DFT results

compound & space group & system & functional & result \\
\hline
ordered Sn$_{0.25}$Ge$_{0.75}$Te & C2/m & -3.6% [100] uniaxial strain, lateral dimensions fixed & LDA & energy relative to the unstrained cell 10.26 meV/atom; uniaxial stress, positive in tension -3.462 GPa \\
ordered In$_{0.25}$Ga$_{0.75}$P$_{0.75}$As$_{0.25}$ & Cm & biaxial ε$_{∥}$ = -1%, (001) plane & PET-OMat-S (machine-learned potential) & energy relative to the unstrained cell 1.755 meV/atom; mean in-plane stress, positive in tension -1.258 GPa \\